{"formula": "Ti4MnBi2", "sg": "I4/mcm", "xc": "DFT (r2SCAN)", "D_calc [g/cm^3]": 7.87, "energy relative to competing phases [meV/atom]": -75, "cohesive energy of the solid [eV per atom]": 4.09, "DOS at EF [per eV per atom]": 0.38}